First-principles data

interstitial H near the interface of nitrided SiO2 on 4H-SiC(11-20), 1.5 Å into the amorphous SiO2 from interface 2, bonded to 1 N at charge +1, bonded to 1 Si at charge -1 | HSE06 hybrid DFT (remark: one site in one model; the defect moves or rebonds away from this site; its depth differs with its charge; this method missed its lab check) | effective correlation energy U (charge 0) -1.93 eV